First-principles data

Cs3K2NaP3H3 (R3) / DFT (LDA) (remark: doubtful: it includes the strain energy of another functional's geometry) / enthalpy of mixing ΔH_mix from the P3m1 end members CsNaPH and CsKPH: -0.359 meV per atom